Computed values

Formula; Case; Method; Remark; Result
glassy TiSi2O6; reaction Ti-O + NH3 → Ti-NH2 + H-O of one molecule with one Ti-O bond, r(Ti–O) = 1.82 Å, θ(Ti–O–Si) = 140°, one bond selected for low ETS, attacked Ti CN = 6 (O), leaving O CN = 1 (Si) + 1 (Ti); r²SCAN+rVV10; "this method missed its lab check on reaction energies; a learned potential made the glass; other bonds change too; the search is unsure in glasses with a metal; the attacked bond doesn't fully break"; product-state energy with the free molecule plus empty glass as the zero of energy (negative = more stable) -0.58 eV
elementary step cyclo[CH(SiCl3)CHCHCHCH]* → cyclo[CH(SiCl2)CHCHCHCH]* + Cl* on the Si/Ti-terminated Ti5Si3(0001) surface; -; r²SCAN+rVV10//rev-vdW-DF2; "not checked against measurements; run without spin, with rev-vdW-DF2's change with spin added; the program warned about an electronic state"; energy change of the surface reaction, each species adsorbed on its own -2.84 eV
splitting of Al(CH2CHCH2)* into Al* and CH2CHCH2* on the Al-terminated (10-11) facet of Ni2Al3; -; optB88-vdW//rev-vdW-DF2; this method puts whole depositions too far uphill; energy change of the surface reaction, each species adsorbed on its own -0.70 eV
SiHF(a) → SiH(a) + F(a) on CoSi2(110)-Co/Si; -; optB88-vdW//rev-vdW-DF2; not checked against measurements; energy change of the surface reaction, each species adsorbed on its own -0.11 eV